DFT results

With optPBE-vdW, we obtain for the Al_Zn defect in tetragonal ordered SrMg0.8Zn0.2 [P4/mmm, No. 123] (1 in 4) a DOS near EF (about ±0.4 eV) of 0.854 states/eV per atom. Calculations on the N_O defect in karelianite (vanadium sesquioxide) (1 in 24) with hybrid DFT (HSE06) yield a DOS near EF (about ±0.4 eV) of 0.011 states/eV per atom, a net magnetic moment of the simulation cell (spin only) of 31 μB and a maximum site-projected spin moment of 1.661 μB. Calculations on the Ir_Ta defect in D022 tantalum trialuminide [I4/mmm, No. 139] (1 in 9) with vdW-DF-C09 yield a DOS near EF (about ±0.4 eV) of 0.235 states/eV per atom. With DFT (PBEsol), we obtain for Pt2AgB [P21/m] a DOS near EF (about ±0.4 eV) of 0.262 states/eV per atom. With optB86b-vdW, we obtain for the neutral Ga_Sb defect in trigonal Y6GaSb2 [P31m, No. 157] (27-atom cell) a DOS near EF (about ±0.4 eV) of 1.359 states/eV per atom. With DFT (r2SCAN), we obtain for Sb substituting for Sn in YRh2Sn [P4/mmm] (1 in 8) a DOS near EF (about ±0.4 eV) of 0.575 states/eV per atom. Calculations on Cu substituting for Pt in orthorhombic PtSi [Pnma] (1 in 16) with rMS-RPBEl yield a DOS near EF (about ±0.4 eV) of 0.258 states/eV per atom. With r2SCAN+SOC, we obtain for the neutral V_Pt defect in cubic BaPt4In [F-43m, No. 216] (24-atom cell) a DOS near EF (about ±0.4 eV) of 0.446 states/eV per atom. With DFT (PBEsol), we obtain for Pt substituting for Ir in SrLaIr [P21/m] (1 in 8) a DOS near EF (about ±0.4 eV) of 0.580 states/eV per atom. With DFT (PBEsol), we obtain for B substituting for P in PdP3 [Im-3] (1 in 24) a DOS near EF (about ±0.4 eV) of 0.371 states/eV per atom. Calculations on TiRuIr2O8 [Imm2] with MS-PBEl yield a DOS near EF (about ±0.4 eV) of 0.451 states/eV per atom and a mixing energy relative to RuIrO4 and TiIrO4 in the I41md structure of 17.34 meV/atom. Calculations on tetragonal MgSc2Ru4Al [P4/mmm, No. 123] with optB88-vdW yield a DOS near EF (about ±0.4 eV) of 0.979 states/eV per atom.